DFT results

At the harmonic transition-state theory on optB88-vdW//rev-vdW-DF2 level, CH3CNHCH* dissociation to CH3CNCH* + H* on the CoSi2(110) surface exposing both Co and Si (remark: the same calculation in rev-vdW-DF2 missed its lab check on barriers) shows a log10 k_f(200 °C) in s⁻¹ of 1.6, a log10 k_f(300 °C) in s⁻¹ of 3.7, a log10 k_f(400 °C) in s⁻¹ of 5.2 and a common logarithm of the rate constant of the back reaction in s⁻¹ per site, at 300 °C and unit coverages of 2.9.
According to harmonic transition-state theory on RPBE//rev-vdW-DF2, the reaction Ru(dmbd)(CO)3* → Ru(dmbd)(CO)2* + CO* on Al-terminated RuAl(100) precovered with 22.3 Ru per nm² (1.61 nm² cell, dmbd: 2,3-dimethylbutadiene) (remark: an adsorbed state may be short-lived; it may split as it lands; the search may have missed a lower arrangement of the layer; may be too fast, as any rise to the separated fragments isn't counted) has a log10 k_f(200 °C) in s⁻¹ of 12.2, a log10 k_f(300 °C) in s⁻¹ of 12.4 and a log10 k_f(400 °C) in s⁻¹ of 12.5.
At the harmonic transition-state theory on RPBE//rev-vdW-DF2 level, AlH3(N(CH3)3)* dissociation to AlH3* and N(CH3)3* on a molybdenum (110) surface precovered with 10.7 O nm⁻² (1.12 nm² cell) (remark: the layer rearranges into a higher form than its reference, and a lower one may exist; an adsorbed state may be short-lived; it may split as it lands; the layer has a lower arrangement that the search missed; only an estimate, as no saddle converged; may be too fast, as any rise to the separated fragments isn't counted; further bonds break past the saddle) shows a log10 k_f(200 °C) in s⁻¹ of 6.2, a log10 k_f(300 °C) in s⁻¹ of 7.7 and a log10 k_f(400 °C) in s⁻¹ of 8.7.
According to harmonic transition-state theory on RPBE//rev-vdW-DF2, Ru(acac)3* -> Ru(CH3C(O)CHC(CH2)O)(acac)2* + H* on Ru(0001), CO precoverage 5.7 per nm² (1.59 nm² cell, acac: acetylacetonate) (remark: may be too fast, as any rise to the separated fragments isn't counted; the reactant is unbound in this method, so this means little) has a log10 k_f(200 °C) in s⁻¹ of 9.9, a log10 k_f(300 °C) in s⁻¹ of 10.5 and a log10 k_f(400 °C) in s⁻¹ of 10.9.
According to harmonic transition-state theory on r2SCAN+rVV10//rev-vdW-DF2, the decomposition of surface-bound IrF5 to surface-bound IrF4 and fluorine adatom on Ir(100) (remark: the same calculation in rev-vdW-DF2 missed its lab check on barriers) has a log10 k_f(200 °C) in s⁻¹ of 7.0, a log10 k_f(300 °C) in s⁻¹ of 8.1, a log10 k_f(400 °C) in s⁻¹ of 8.9 and a common logarithm of the rate constant of the back reaction in s⁻¹ per site, at 300 °C and unit coverages of 3.7.
According to harmonic transition-state theory on optB88-vdW//rev-vdW-DF2, the reaction CH2C(CH2)NC(CH2)N* → CH2C(CH2)N* + CH2CN* on Ni/Si-terminated NiSi(010) (axes b < a < c) (remark: the same calculation in rev-vdW-DF2 missed its lab check on barriers; the surface itself rearranges; the barrier may be too low, as DFT didn't follow the whole path) has a log10 k_f(200 °C) in s⁻¹ of 7.0, a log10 k_f(300 °C) in s⁻¹ of 8.2 and a log10 k_f(400 °C) in s⁻¹ of 9.1.
At the harmonic transition-state theory on RPBE//rev-vdW-DF2 level, Al(CH3)2Cl* → Al(CH3)2* + Cl* on Al/Ni-terminated NiAl(110) with 1.2 iPr-amd per nm² (1.64 nm² cell, iPr-amd: N,N'-diisopropylacetamidinate) (remark: may be too fast, as any rise to the separated fragments isn't counted; the reactant is unbound in this method, so this means little) shows a log10 k_f(200 °C) in s⁻¹ of 7.5, a log10 k_f(300 °C) in s⁻¹ of 8.4 and a log10 k_f(400 °C) in s⁻¹ of 9.1.
At the harmonic transition-state theory on rev-vdW-DF2 level, the decomposition of surface-bound HCOOH to surface-bound CHOH and oxygen adatom on Rh(100) (remark: this method missed its lab check on barriers) shows a log10 k_f(200 °C) in s⁻¹ of 3.1, a log10 k_f(300 °C) in s⁻¹ of 4.6, a log10 k_f(400 °C) in s⁻¹ of 5.7, a common logarithm of the rate constant of the back reaction in s⁻¹ per site, at 300 °C and unit coverages of 4.6 and a log10 γ at 300 °C, γ = reaction probability per gas-surface collision of -4.9.
At the harmonic transition-state theory on RPBE//rev-vdW-DF2 level, the reaction iPr-amd* → CH3CH(CH3)NCCH3* + CH3CH(CH3)N* on Al/Cu-terminated θ-CuAl2(101) (iPr-amd: N,N'-diisopropylacetamidinate) shows a log10 k_f(200 °C) in s⁻¹ of -0.8, a log10 k_f(300 °C) in s⁻¹ of 1.4, a log10 k_f(400 °C) in s⁻¹ of 2.9 and a common logarithm of the rate constant of the back reaction in s⁻¹ per site, at 300 °C and unit coverages of -3.3.
At the harmonic transition-state theory on optB88-vdW//rev-vdW-DF2 level, the reaction Si2H6* → 2 SiH3* on Ni-terminated δ-Ni2Si(100) (axes b < a < c) precovered with 2.9 CH2CHCH2 per nm² (1.05 nm² cell) (remark: the same calculation in rev-vdW-DF2 missed its lab check on clean surfaces' barriers; the layer rearranges into a higher form than its reference, and a lower one may exist; it may split as it lands; only an estimate, as no saddle converged) shows a log10 k_f(200 °C) in s⁻¹ of 5.6, a log10 k_f(300 °C) in s⁻¹ of 7.0 and a log10 k_f(400 °C) in s⁻¹ of 7.9.